formula  case  theory  remark  energy of the +2/0 transition level relative to the valence-band edge of GaN [eV]
N vacancy with added OH near the interface of Al2O3 on GaN(0001)  1.5 Å into the GaN from interface 1, the Ga face, (0001), of GaN against Al2O3  TASK  one site in one model; the passivant doesn't stay bonded at the defect; the same calculation in HSE06 missed its lab check  1.67